crystal	space group	case	functional	largest displacement of a host atom [Å]
trigonal ordered W0.5Mo0.5Se1.75Te0.25	P3m1, no. 156	Te_i (q = 0), 36-atom cell	PBE+D3(BJ)	1.844
W2Mo2Ge3Si5	Pm	neutral H interstitial, 24-atom cell	PBEsol	0.170
rhombohedral Sb2Se3	-	Li_i (q = 0), 35-atom cell	PBE+D3(BJ)	0.233
cubic Ag3 As1 S4	P-43m, no. 215	Ag_i (q = 0), 32-atom cell	r2SCAN	1.338
trigonal As1 In3 P2	P3m1, no. 156	Li_i (q = 0), 24-atom cell	r2SCAN	0.083
trigonal Bi3 Sb3 Se2 Te4	P3m1, no. 156	Sb_i (q = 0), 36-atom cell	PBE+D3(BJ)	2.623
Ga3Al2P2As3	R3m	neutral H interstitial, 30-atom cell	PBE	0.537
monoclinic ordered GaSe0.625S0.375	Cm, no. 8	S_i (q = 0), 32-atom cell	PBE+D3(BJ)	0.810
2H-MoSSe	-	S_i (q = 0), under +1.5% of biaxial strain in the (0001) plane, 24-atom cell	PBE+D3(BJ)	1.064
hcp Ti	-	C_i (q = 0), 36-atom cell	PBE	0.054
YAl2	Fd-3m	neutral B interstitial, 24-atom cell	PBEsol	0.533
Al4GeO8	C2/m	neutral Al interstitial, 26-atom cell	r2SCAN	1.917